First-principles data

1. MgPb2Si2O7 [P-421m]: HSE electron effective mass 0.39 m_e
2. PtSSe [P63mc]: r2SCAN+rVV10 electron effective mass 0.25 m_e
3. Sr2OTe [P4/nmm], at 2 GPa: r²SCAN electron effective mass 0.35 m_e
4. YF3 [P63/mmc]: GGA-PBEsol electron effective mass 2.25 m_e